Simulation summary

We ran HSE06 on the ZnScY2 (110) surface in P4mm, No. 99 (7.3 Å thin film) and found that its N(E) within ~0.2 eV of E_F is 1.224 states/eV per atom. When HgAs2 in P-3m1, No. 164 is calculated with PET-OMAD-S+D3(BJ) (machine-learned potential), the volume per atom is 21.1 Å³ per atom.